DFT results

formula & symmetry & system & experiment & functional & result \\
\hline
MoP & Pnma & - & - & r2SCAN meta-GGA & resistivity ρ at 300 K 43 μΩ·cm \\
Ca$_{2}$Tl$_{8}$Pb & P4/mmm & Pb 4f core level, reference: lead, in space group 225 & - & r2SCAN meta-GGA & binding energy with respect to E$_{F}$ 136.56 eV; chemical shift of the core level -0.34 eV; core-level binding energy shift due to initial-state effects -0.31 eV; relaxation contribution to the binding energy shift -0.03 eV \\
Sm$_{2}$SCl$_{4}$ & C2/c & - & - & r2SCAN meta-GGA & first moment of the normalized samarium partial phonon density of states 107 1/cm; first moment of the normalized sulfur partial phonon density of states 250 1/cm; first moment of the normalized chlorine partial phonon density of states 164 1/cm \\
rock-salt PbTe & Fm$\bar{3}$m & at T = 300 K & thermal conductivity 2.3 W/(m K) (NaCl type, 298 K, approximate) & r2SCAN+rVV10 & lattice contribution to the thermal conductivity 1.8 W/mK; isotopically pure lattice thermal conductivity 1.8 W/mK; lattice thermal conductivity at a grain size of 100 nm 1.6 W/mK; lattice heat diffusivity 1.5 mm²/s; isochoric volumetric heat capacity 1.20 MJ/(m³ K); heat-capacity-weighted anharmonic linewidth-to-frequency ratio in percent 4.9 \\